Simulation summary

Crystal & Symmetry & Functional & Remark & Result \\
\hline
Cl2F2Ru & Cmmm & MS-PBEl & not the ground state & net moment 0.40 μB per atom \\
In3GaSe4 & R3m & HSE06+D3 & - & volume 28.7 Å³ per atom \\